Calculated properties

Task: estimate the r2SCAN meta-GGA result for PrCuGa3 (space group I4mm).
Answer: hyperbolic window width 0.00 eV and mean imaginary part of the interband dielectric function from 800 to 2500 nm 39

Task: estimate the r2SCAN meta-GGA result for barium iridate (space group C2/c, no. 15).
Answer: hyperbolic window width 0.00 eV and mean imaginary part of the interband dielectric function from 800 to 2500 nm 6.9

Q: What does r2SCAN meta-GGA give for La3Cu2Ag2 (space group C2/m)?
A: The hyperbolic window width is 0.00 eV and the mean imaginary part of the interband dielectric function from 800 to 2500 nm is 47.

Q: What does r2SCAN meta-GGA give for Pd₉Ti₂Ca (space group P4/mmm, no. 123)?
A: The hyperbolic window width is 0.00 eV and the mean imaginary part of the interband dielectric function from 800 to 2500 nm is 27.

Q: What does r2SCAN meta-GGA give for BiDy₂O₂ (space group I4/mmm, no. 139)?
A: The hyperbolic window width is 1.98 eV and the mean imaginary part of the interband dielectric function from 800 to 2500 nm is 1.9.

Q: What does r2SCAN meta-GGA give for La2Ge3 (space group Immm)?
A: The hyperbolic window width is 0.00 eV and the mean imaginary part of the interband dielectric function from 800 to 2500 nm is 33.

Task: estimate the r2SCAN meta-GGA result for Pd₄MgY₃ (space group P4/mmm, no. 123).
Answer: hyperbolic window width 0.00 eV and mean imaginary part of the interband dielectric function from 800 to 2500 nm 32

Task: estimate the r2SCAN meta-GGA result for PdMgLaSi₂ (space group I-4m2, no. 119).
Answer: hyperbolic window width 0.00 eV and mean imaginary part of the interband dielectric function from 800 to 2500 nm 21

Task: estimate the r2SCAN meta-GGA result for Sn₂Cu₂La (space group P4/nmm, no. 129).
Answer: hyperbolic window width 0.00 eV and mean imaginary part of the interband dielectric function from 800 to 2500 nm 24

Q: What does r2SCAN meta-GGA give for Ir₆HfY₅ (space group Cmmm, no. 65)?
A: The hyperbolic window width is 0.00 eV and the mean imaginary part of the interband dielectric function from 800 to 2500 nm is 43.

Task: estimate the r2SCAN meta-GGA result for AlGa₂Ag₈ (space group C2/m, no. 12).
Answer: hyperbolic window width 0.00 eV and mean imaginary part of the interband dielectric function from 800 to 2500 nm 37

Q: What does r2SCAN meta-GGA give for GaRhMg₂ (space group P6₃/mmc, no. 194)?
A: The hyperbolic window width is 0.09 eV and the mean imaginary part of the interband dielectric function from 800 to 2500 nm is 20.

Task: estimate the r2SCAN meta-GGA result for Ga₄In₂Mg (space group Cmmm, no. 65).
Answer: hyperbolic window width 0.00 eV and mean imaginary part of the interband dielectric function from 800 to 2500 nm 88

Task: estimate the r2SCAN meta-GGA result for Pd₉Si₂Sb (space group P4/mmm, no. 123).
Answer: hyperbolic window width 0.00 eV and mean imaginary part of the interband dielectric function from 800 to 2500 nm 34

Q: What does r2SCAN+rVV10 give for Ba2AuAl (space group R3m)?
A: The hyperbolic window width is 0.00 eV and the mean imaginary part of the interband dielectric function from 800 to 2500 nm is 30.

Q: What does r2SCAN meta-GGA give for SrYRh2 (space group P4/mmm)?
A: The hyperbolic window width is 0.00 eV and the mean imaginary part of the interband dielectric function from 800 to 2500 nm is 24.

Task: estimate the r2SCAN meta-GGA result for SrYPd4In2 (space group P-6m2).
Answer: hyperbolic window width 0.00 eV and mean imaginary part of the interband dielectric function from 800 to 2500 nm 24

Q: What does r2SCAN meta-GGA give for Mg₉La₂Ba (space group R-3m, no. 166)?
A: The hyperbolic window width is 0.00 eV and the mean imaginary part of the interband dielectric function from 800 to 2500 nm is 42.

Q: What does r2SCAN meta-GGA give for In₂TiZr₃ (space group Cmmm, no. 65)?
A: The hyperbolic window width is 0.00 eV and the mean imaginary part of the interband dielectric function from 800 to 2500 nm is 43.

Task: estimate the r2SCAN meta-GGA result for Ba3Pd2Ag (space group R-3c).
Answer: hyperbolic window width 0.00 eV and mean imaginary part of the interband dielectric function from 800 to 2500 nm 17

Task: estimate the r2SCAN meta-GGA result for Au₂Cu₂Sb (space group P4/mbm, no. 127).
Answer: hyperbolic window width 0.00 eV and mean imaginary part of the interband dielectric function from 800 to 2500 nm 50

Q: What does r2SCAN meta-GGA give for In₃Au₃CuPd₂ (space group P-62m, no. 189)?
A: The hyperbolic window width is 0.00 eV and the mean imaginary part of the interband dielectric function from 800 to 2500 nm is 56.

Q: What does r2SCAN meta-GGA give for Mg4Cu5Zn (space group P4/mmm)?
A: The hyperbolic window width is 0.00 eV and the mean imaginary part of the interband dielectric function from 800 to 2500 nm is 17.

Q: What does r2SCAN meta-GGA give for Ag5Al3 (space group P1)?
A: The hyperbolic window width is 0.00 eV and the mean imaginary part of the interband dielectric function from 800 to 2500 nm is 40.